Calculated properties

Na2UI6 in R-3 was studied in r2SCAN+rVV10 shifted to the HSE06 gap, where its long-wavelength refractive index equals 1.95, its ε$_{inf}$ equals 3.82, its index of refraction at 589 nm equals 2.02, its long-wavelength birefringence equals 0.008, its optical anisotropy Δn (589 nm) equals 0.014 and its direct absorption onset at α = 1 μm⁻¹ equals 2.70 eV.
Within r2SCAN+rVV10 shifted to the HSE06 gap, AuF$_{10}$Nb in P$\bar{1}$, triclinic is found to have a long-wavelength refractive index of 1.70, an ε$_{inf}$ of 2.90, an index of refraction at 589 nm of 1.74, a long-wavelength birefringence of 0.022, an optical anisotropy Δn (589 nm) of 0.024 and a ν$_d$ of 29.
NaTl2PaS4 in P2/m was studied in r2SCAN+rVV10 shifted to the HSE06 gap, where its long-wavelength refractive index equals 2.58, its ε$_{inf}$ equals 6.66, its index of refraction at 589 nm equals 2.80, its long-wavelength birefringence equals 0.306, its optical anisotropy Δn (589 nm) equals 0.406 and its direct absorption onset at α = 1 μm⁻¹ equals 2.64 eV.
Within r2SCAN+rVV10 shifted to the HSE06 gap, HfSe$_6$Zr in Pm, monoclinic is found to have a long-wavelength refractive index of 3.09, an ε$_{inf}$ of 9.56, an index of refraction at 589 nm of 3.76, a long-wavelength birefringence of 0.671, an optical anisotropy Δn (589 nm) of 0.979 and a direct absorption onset at α = 1 μm⁻¹ of 1.60 eV.